DFT results

Task: estimate the PBE result for a nanosheet of PtSSe.
Answer: computed smallest direct gap 1.659 eV

Task: estimate the HSEsol result for a nanosheet of BiSbTe3 (two monolayers stacked with a 180° twist, tellurium above deeper-lying tellurium).
Answer: computed smallest direct gap 0.784 eV

Task: estimate the PBE+D3(BJ) result for a nanosheet of InTe (parallel-stacked bilayer, Te on top of Te).
Answer: computed smallest direct gap 1.240 eV

Task: estimate the HSEsol result for a nanosheet of MoTe2 (two monolayers stacked with a 180° twist, tellurium over hollow sites).
Answer: computed smallest direct gap 1.606 eV

Task: estimate the HSE06@PBE result for a sheet of Sb2SeTe2 (two layers, parallel, Te over Se).
Answer: computed smallest direct gap 0.741 eV

Task: estimate the PBEsol result for a nanosheet of SnBiSbTe4 (parallel-stacked bilayer, Te on top of Sb).
Answer: computed smallest direct gap 0.494 eV

Task: estimate the PBE+D3(BJ) result for a nanosheet of ZrSeTe (parallel-stacked bilayer, Te on top of Se) (remark: doubtful: the gap is so narrow that the bands may be crossed or inverted).
Answer: computed smallest direct gap 0.415 eV

Q: What does PBE+D3(BJ) give for a sheet of ScSbTe3 (two layers, turned 180°, Te over a deeper Te) (remark: doubtful: the gap is so narrow that the bands may be crossed or inverted)?
A: The computed smallest direct gap is 0.055 eV.

Q: What does GLLB-SC give for a sheet of MoSe2 (two layers, turned 180°, Se over a hollow)?
A: The computed smallest direct gap is 2.020 eV.

Task: estimate the HSE06@PBE result for a nanosheet of Bi2S3 (parallel-stacked bilayer, S on top of S).
Answer: computed smallest direct gap 1.744 eV

Q: What does HSE03 give for a sheet of AsSbSe2Te?
A: The computed smallest direct gap is 1.153 eV.

Task: estimate the PBEsol result for a nanosheet of ordered In0.5Ga0.5Se (two monolayers stacked with a 180° twist, selenium over hollow sites).
Answer: computed smallest direct gap 1.003 eV

Q: What does PBE+D3 give for a sheet of BiSbSTe2 (two layers, turned 180°, Te over Sb)?
A: The computed smallest direct gap is 0.635 eV.

Task: estimate the HSE06 result for a nanosheet of WTe2 (two monolayers stacked with a 180° twist, tellurium over hollow sites) (remark: doubtful: the step to a band edge, which was taken from another method's bands, may not hold here).
Answer: computed smallest direct gap 1.603 eV

Q: What does HSE06@PBE give for a sheet of Cd2AsI (two layers, parallel, I over As)?
A: The computed smallest direct gap is 0.765 eV.

Q: What does LDA give for a nanosheet of HfS2 (double layer, interlayer rotation 180°, S at the Hf top site)?
A: The computed smallest direct gap is 1.828 eV.

Q: What does HSE06 give for a nanosheet of MoSSe (bilayer, 0° twist, S at the hollow site)?
A: The computed smallest direct gap is 1.540 eV.

Task: estimate the LDA (VWN) result for a sheet of GeSb2S4 (remark: doubtful: the gap is so narrow that the bands may be crossed or inverted).
Answer: computed smallest direct gap 0.367 eV

Q: What does HSE06@PBE give for a nanosheet of CaCl2?
A: The computed smallest direct gap is 7.685 eV.

Task: estimate the PBE+D3 result for a nanosheet of BiSbSeTe2 (double layer, interlayer rotation 180°, Te at the Sb top site).
Answer: computed smallest direct gap 0.554 eV

Q: What does LDA give for a nanosheet of MoS2 (parallel-stacked bilayer, S on top of S)?
A: The computed smallest direct gap is 1.812 eV.

Task: estimate the HSE06@PBE result for a nanosheet of Sb2Se2Te (double layer, interlayer rotation 180°, Se–Se eclipsed across the interface).
Answer: computed smallest direct gap 0.634 eV

Q: What does PBE+rVV10L give for a nanosheet of ordered In0.5Ga0.5S0.5Se0.5?
A: The computed smallest direct gap is 1.961 eV.

Task: estimate the PBE+D3(BJ) result for a nanosheet of CdCl2.
Answer: computed smallest direct gap 3.965 eV

Q: What does HSE06@PBE give for a nanosheet of InS (double layer, interlayer rotation 180°, S–S eclipsed across the interface)?
A: The computed smallest direct gap is 2.378 eV.

Q: What does HSE06 give for a nanosheet of ordered GaTe0.5Se0.5?
A: The computed smallest direct gap is 2.062 eV.

Q: What does PBE+D3(BJ) give for a nanosheet of CdSc2Se4 (double layer, interlayer rotation 180°, Se at the Sc top site)?
A: The computed smallest direct gap is 1.186 eV.

Q: What does PW91 give for a sheet of WS2 (two layers, turned 180°, S over S)?
A: The computed smallest direct gap is 1.934 eV.

Task: estimate the HSEsol result for a nanosheet of GaTe (parallel-stacked bilayer, Te on top of Te).
Answer: computed smallest direct gap 2.159 eV

Task: estimate the HSE06 result for a nanosheet of ZrS2 (double layer, interlayer rotation 180°, S–S eclipsed across the interface).
Answer: computed smallest direct gap 2.501 eV

Task: estimate the HSE06 result for a nanosheet of InSe (double layer, interlayer rotation 180°, Se–Se eclipsed across the interface).
Answer: computed smallest direct gap 2.060 eV

Task: estimate the HSE06 result for a nanosheet of ordered In0.5Ga0.5S0.5Te0.5 (two monolayers stacked with a 180° twist, sulfur over hollow sites).
Answer: computed smallest direct gap 1.741 eV